| Crystal | Space group | System | Functional | Remark | Result | observed |
|---|---|---|---|---|---|---|
| Cu16Ta9Nb6WO48 | C2 | - | DFT-r2SCAN | the magnetic order is undecided | magnetic moment 0.01 μB/atom | - |
| intermetallic HfAl2 | I41/amd | - | DFT-r2SCAN | - | density 7.39 g/cm³; cohesive energy 5.02 eV/atom; states at Fermi level 0.24 per eV per atom | HfAl2 (P63/mmc): density = 7.532 g/cm³ (X-ray) |
| molybdenum telluride (MoTe) | P63/m | elements: metals | DFT-r2SCAN | - | energy of the cheapest swap of two unlike atoms 5.31 eV | - |
| Zr4O | R-3m | - | DFT-r2SCAN | - | formation energy -1.01 eV/atom | - |
| strontium vanadium selenide (Sr3VSe5) | Pnma | - | r²SCAN+D4 | - | magnetic moment 0.00 μB/atom | - |
| TiNb15Co16Ge12Si4 | R3m | - | DFT-r2SCAN | - | mean energy of a set of vacancies 2.84 eV | - |
| Pb2CdS2F2 | P42/nmc | (102) surface | DFT-r2SCAN | - | surface energy 0.38 J/m2 | - |
| thulium titanium germanide (TmTiGe) | P4/nmm | (001)-oriented surface | DFT-r2SCAN | - | surface energy 0.91 J/m2 | - |